Calculated properties

crystal, space group, system, method, remark, result
Sc2HfIr9, P4/mmm, -, r²SCAN, -, electric field gradient (EFG) Vzz at hafnium nuclei -1.20 ×10²¹ V/m²; Hf quadrupolar coupling constant CQ (absolute value) 97.4 MHz; highest-frequency Hf NQR line 20.9 MHz
Bi6WO12, R-3, "W antisite on the Bi site, optimal growth conditions for forming the defect", r²SCAN+rVV10 with HSE06 band edges, further charges may be stable, defect formation energy of the +3 charge state for EF at the valence band edge -4.02 eV; defect formation energy of the +1 charge state for EF at the valence band edge 0.29 eV
YbIr2, Fd-3m, -, r²SCAN, -, mean imaginary dielectric constant ε₂ due to interband transitions at wavelengths of 800 to 2500 nm 57
NbCoB2, Pnma, -, r²SCAN + spin-orbit coupling, -, magnetocrystalline anisotropy constant 0.27 MJ/m³; magnetic anisotropy energy (MAE) 0.064 meV per magnetic atom